AlH(N(CH3)3) adsorbed on Al/Cu-terminated η2-CuAl(001) (axes b < c < a) was studied in rev-vdW-DF2, where its shortest Al–Cu bond length between adsorbate and surface equals 2.56 Å, its minimum Al-Al bond length between adsorbate and surface equals 2.58 Å, its shortest H–Al bond length between adsorbate and surface equals 1.78 Å, its intra-adsorbate Al–N bond length equals 2.08 Å, its intra-adsorbate C–N bond length equals 1.48 Å and its intra-adsorbate Al–H bond length equals 1.72 Å.
Al(iPr-amd)Cl2 adsorbed on Al/Cu-terminated θ-CuAl2(101) (iPr-amd: N,N'-diisopropylacetamidinate) was studied in rev-vdW-DF2, where its shortest Al–Cu bond length between adsorbate and surface equals 2.40 Å, its minimum Al-Al bond length between adsorbate and surface equals 2.97 Å, its shortest N–Al bond length between adsorbate and surface equals 2.04 Å, its shortest Cl–Al bond length between adsorbate and surface equals 2.27 Å, its intra-adsorbate Al–C bond length equals 2.50 Å and its longest carbon-carbon bond length in the adsorbate equals 1.53 Å.